Calculated properties

At the r2SCAN+rVV10 level, Ti(OiPr)4 adsorbed on β-Si3N4(0001) with 6.0 OH and 6.0 NH per nm² (non-dissociative adsorption, θ = 0.67 nm⁻²) (remark: not checked against measurements; the surface is metastable, as it has a lower form) shows an adsorption energy (negative if bound) of -1.37 eV.
At the RPA+rSE@PBEsol//r2SCAN+rVV10 level, HCl on the 2×1 Si(100) surface, each dimer half OH- and half H-terminated, with the OH ends all on one side of the row (non-dissociative adsorption, θ = 0.85 nm⁻²) (remark: not checked against measurements) shows an adsorption energy (negative if bound) of -0.47 eV.
At the RPBE//rev-vdW-DF2 level, the CuF/Cu(111) adsorption system (remark: the same calculation in rev-vdW-DF2 missed its lab check) shows an adsorption energy (negative if bound) of -1.78 eV and a formation energy (against Cu(s), HF(g) and H2(g)) of 0.76 eV.
According to RPA@PBEsol//r2SCAN+rVV10, TiCl₄ on 1L h-BN, free-standing (non-dissociative adsorption, θ = 0.74 nm⁻²) (remark: not checked against measurements) has an adsorption energy (negative if bound) of -0.33 eV.
According to r2SCAN+rVV10//rev-vdW-DF2, adsorbed AlHI₂ on Al-terminated Al₃Ta(110) (remark: the same calculation in rev-vdW-DF2 missed its lab check) has an adsorption energy (negative if bound) of -2.73 eV and a formation energy (against Al(s), HI(g) and H2(g)) of -4.18 eV.
According to r2SCAN+rVV10, HNMe2 adsorbed on bare Cu2O(111) (coverage 0.81 per nm², intact) has an adsorption energy (negative if bound) of -1.88 eV.
According to r2SCAN+rVV10//rev-vdW-DF2, the CO/Rh(111) adsorption system (remark: the same calculation in rev-vdW-DF2 missed its lab check; the slab's lower magnetic state isn't used) has an adsorption energy (negative if bound) of -2.30 eV and a formation energy (against CH4(g), H2O(g) and H2(g)) of 0.77 eV.
At the r2SCAN+rVV10//rev-vdW-DF2 level, CH₃ adsorbed on CH₃C-precovered Ir(111) with 5.8 CH₃C per nm² (periodic surface cell of 1.03 square nanometres) (remark: the same calculation in rev-vdW-DF2 missed its lab check on clean surfaces) shows an adsorption energy (negative if bound) of -2.04 eV and a change in adsorption energy from the clean surface (positive if weaker) of 0.12 eV.
At the r2SCAN+rVV10 level, EtNH2 adsorbed on a free monolayer of MoS2 (non-dissociative adsorption, θ = 0.72 nm⁻²) (remark: not checked against measurements) shows an adsorption energy (negative if bound) of -0.32 eV.
According to ωB97M-V//r2SCAN+rVV10, HCHO on hydroxylated α-quartz SiO₂(0001) with 9.7 geminal (Q2) silanols per nm² (non-dissociative adsorption, θ = 0.70 nm⁻²) (remark: the same calculation in r2SCAN+rVV10 missed its lab check; at best metastable, as a reacted form is lower in r2SCAN+rVV10) has an adsorption energy (negative if bound) of -0.37 eV.
At the r2SCAN+rVV10 level, aniline adsorbed on fluorinated α-Al2O3(0001), with 15.3 bridging F per nm² (non-dissociative adsorption, θ = 0.73 nm⁻²) (remark: not checked against measurements) shows an adsorption energy (negative if bound) of -0.51 eV.
At the vdW-DF2 level, EtCOOH adsorbed on bare NiSi(010), in the setting Pnma, whose b is the shortest axis (non-dissociative adsorption, θ = 0.89 nm⁻²) (remark: not checked against measurements; the thin slab distorts; the surface is metastable, as it has a lower form; at best metastable, as a reacted form is lower in r2SCAN+rVV10; a bond of the surface opens) shows an adsorption energy (negative if bound) of -1.13 eV.
According to rev-vdW-DF2, SiH2I2 adsorbed on Si-terminated CoSi2(111) precovered with 4.0 (Cp) per nm² (periodic surface cell of 1.49 square nanometres) (remark: this method missed its lab check on clean surfaces) has an adsorption energy (negative if bound) of -0.55 eV.
According to RPBE//rev-vdW-DF2, the CHCOH/Ni(111) adsorption system (remark: the same calculation in rev-vdW-DF2 missed its lab check) has an adsorption energy (negative if bound) of -2.34 eV and a formation energy (against CH4(g), H2O(g) and H2(g)) of 3.30 eV.
At the r2SCAN+rVV10 level, TaF₅/fluorinated m-HfO₂(-111) (18.3 F nm⁻²) (non-dissociative adsorption, θ = 0.76 nm⁻²) (remark: not checked against measurements; counts from the monomer, though the vapour can be largely dimers; the surface is metastable, as it has a lower form; a bond of the surface opens) shows an adsorption energy (negative if bound) of -1.56 eV.
According to rev-vdW-DF2, the MoOI₃/Mo(110) adsorption system (remark: this method missed its lab check; some starts fell apart, so it may be short-lived) has an adsorption energy (negative if bound) of -6.97 eV and a formation energy (against Mo(s), HI(g), H2O(g) and H2(g)) of -7.71 eV.
According to RPBE-D3//r2SCAN+rVV10, SiPh(OMe)3 adsorbed on bare α-MoO3(010) (coverage 0.77 per nm², intact) (remark: not checked against measurements) has an adsorption energy (negative if bound) of -0.59 eV.
According to RPA+rSE@PBEsol//r2SCAN+rVV10, WF₆ adsorbed on clean Ge(100)-(2×2), primitive cell, buckled dimers (non-dissociative adsorption, θ = 0.78 nm⁻²) (remark: not checked against measurements; partly dissociated, with a bond stretched by over 18%) has an adsorption energy (negative if bound) of -0.52 eV.
At the r2SCAN+rVV10 level, SiH2Cl2 adsorbed on bare TiN(100) (coverage 0.86 per nm², intact) (remark: this method missed its lab check; at best metastable, as a reacted form is lower in r2SCAN+rVV10) shows an adsorption energy (negative if bound) of -1.80 eV.
According to optB88-vdW//rev-vdW-DF2, Ru(Me-amd)2(CO)2 adsorbed on Al-terminated RuAl(100) (Me-amd: N,N'-dimethylacetamidinate) (remark: the same calculation in rev-vdW-DF2 missed its lab check) has an adsorption energy (negative if bound) of -2.43 eV and a formation energy (against Ru(s), CH4(g), NH3(g), H2O(g) and H2(g)) of 10.25 eV.
According to optB88-vdW//rev-vdW-DF2, cyclo[C(CHCH3)CHCHCHCH] adsorbed on Al/Ni-terminated NiAl(110) precovered with 2.1 I per nm² (periodic surface cell of 0.94 square nanometres) (remark: the same calculation in rev-vdW-DF2 missed its lab check on clean surfaces) has an adsorption energy (negative if bound) of -1.42 eV and a change in adsorption energy from the clean surface (positive if weaker) of -0.16 eV.
According to r2SCAN+rVV10, WF₆ on an unpassivated Si₀.₅Ge₀.₅(100) film surface, buckled dimers, primitive (2×2) reconstruction (non-dissociative adsorption, θ = 0.82 nm⁻²) (remark: this method missed its lab check; the gap nearly closes, so it's sensitive to the cell and method; one random arrangement of the alloy; at best metastable, as a reacted form is lower in r2SCAN+rVV10) has an adsorption energy (negative if bound) of -1.03 eV.
According to r2SCAN+rVV10//rev-vdW-DF2, AlH(CH₃)₂ adsorbed on the Al/Co-terminated CoAl(110) surface (remark: the same calculation in rev-vdW-DF2 missed its lab check; some starts fell apart, so it may be short-lived; the slab's lower magnetic state isn't used) has an adsorption energy (negative if bound) of -2.85 eV and a formation energy (against Al(s), CH4(g) and H2(g)) of -0.90 eV.
At the RPBE//rev-vdW-DF2 level, H₂ adsorbed on CO-precovered Ru(0001) with 9.8 CO per nm² (periodic surface cell of 1.02 square nanometres) (remark: the same calculation in rev-vdW-DF2 missed its lab check on clean surfaces) shows an adsorption energy (negative if bound) of 0.03 eV.
At the r2SCAN+rVV10 level, methanol vapor adsorbed on unpassivated Pt(111) (non-dissociative adsorption, θ = 0.94 nm⁻²) (remark: this method missed its lab check) shows an adsorption energy (negative if bound) of -0.71 eV.
At the RPBE-D3//r2SCAN+rVV10 level, pyridine adsorbed on fluorinated β-Ga2O3(010), with 2.9 terminal F and 8.7 bridging F per nm² (coverage 0.73 per nm², intact) (remark: not checked against measurements; the surface is metastable, as it has a lower form) shows an adsorption energy (negative if bound) of -1.74 eV.
According to RPBE//rev-vdW-DF2, PtI₂ adsorbed at the (011) face of PtSi with Si termination (axis convention b < a < c) (remark: the same calculation in rev-vdW-DF2 missed its lab check) has an adsorption energy (negative if bound) of -3.29 eV and a formation energy (against Pt(s), HI(g) and H2(g)) of -2.16 eV.
At the RPBE//rev-vdW-DF2 level, atomic I adsorbed on Si/Ti-terminated C54-TiSi2(131) (axes a < b < c) (remark: the same calculation in rev-vdW-DF2 missed its lab check) shows an adsorption energy (negative if bound) of -2.70 eV and a formation energy (against HI(g) and H2(g)) of -1.66 eV.
At the rev-vdW-DF2 level, Mo/N-terminated β-Mo₂N(001) with adsorbed PH₃ (remark: this method missed its lab check) shows an adsorption energy (negative if bound) of -1.27 eV.
At the r2SCAN+rVV10 level, Ti(OMe)4 adsorbed on bare anatase TiO2(101) (non-dissociative adsorption, θ = 0.86 nm⁻²) (remark: not checked against measurements; counts from the monomer, though the vapour can be largely dimers) shows an adsorption energy (negative if bound) of -2.68 eV.
At the rev-vdW-DF2 level, C2H6 adsorbed on W(110) (remark: this method missed its lab check) shows an adsorption energy (negative if bound) of -0.25 eV and a formation energy (against CH4(g) and H2(g)) of 0.47 eV.
According to rev-vdW-DF2, SiH2Cl2 adsorbed on Si-terminated NbSi2(10-12) (remark: this method missed its lab check; some starts fell apart, so it may be short-lived) has an adsorption energy (negative if bound) of -0.94 eV and a formation energy (against HCl(g), SiH4(g) and H2(g)) of -2.53 eV.